Simulation summary

r2SCAN+U gives lanthanum copper tin oxide (La2CuSnO6) (P2_1/m) a shortest Cu–O bond length of 1.97 Å, a shortest Sn–O bond length of 2.04 Å and a shortest La–O bond length of 2.35 Å.
r2SCAN+rVV10 predicts that actinium iridium selenide (Ac4Ir2Se) (R-3m) has an Ac 6d PDOS per atom integrated over occupied states of 2.0, an actinium 6d band centre (filled states only, Fermi level at zero) of -2.52 eV, an Ac 5f PDOS per atom integrated over occupied states of 0.3, an actinium 5f band centre (filled states only, Fermi level at zero) of -2.29 eV, an Ir 5d PDOS per atom integrated over occupied states of 8.0 and an iridium 5d band centre (filled states only, Fermi level at zero) of -2.40 eV.